| compound | space group | system | measured | functional | remark | result |
|---|---|---|---|---|---|---|
| CdLiBi | P4/nmm, No. 129 | - | - | PBEsol | - | D_calc 7.968 g cm⁻³; ⟨d_NN⟩ 2.967 angstrom; a-axis lattice constant 4.424 angstrom; cell parameter along the c axis 6.991 angstrom; avg. NN distance at the Cd site (9 neighbors) 3.061 angstrom |
| wurtzite BN | - | ε_biax = +1.5% in the (0001) plane, all other strains zero | - | LDA | - | average electron effective mass 0.42 m_e |
| Pt2CuIn | P4/mmm, No. 123 | [100] axis strained uniaxially by +1% | - | PBE | doubtful | ⟨v_F⟩ 5.725 10⁵ m/s |
| layered hexagonal ScN | - | - | ScN (Fm-3m): Debye temperature 721 K | PBE | - | Debye temperature from elastic constants 615.0 K |
| ScCu2 | I4/mmm | +1.6% biaxial strain in the (001) plane, other dimensions held | - | PET-MAD-S 1.6 (machine-learned potential) | - | E(ε) − E(0) 4.791 meV per atom; average in-plane stress (tensile positive) 3.109 GPa |
| CSi3 | P3m1, No. 156 | [0001] axis strained uniaxially by +1.2% | - | PBEsol | - | a-axis lattice constant 3.330 angstrom; cell parameter along the c axis 5.996 angstrom; D_calc 2.777 g cm⁻³; ⟨d_NN⟩ 2.020 angstrom; shortest Si–neighbor distance in the first coordination shell 1.915 angstrom; distance from Si to its farthest first-shell neighbor 2.359 angstrom |
| MgZnSe2 | R-3m, No. 166 | - | - | LDA | doubtful: the cell is unstable against strain in DFT | Hill shear modulus 34.41 GPa; E_Hill 89.78 GPa; C11 125.6 GPa; C12 60.74 GPa; C13 43.67 GPa; C33 142.1 GPa |
| PtFe5 | P-3m1, No. 164 | constrained to the PtCu5 lattice | - | r²SCAN | - | net magnetic moment μ 2.40 μB per atom |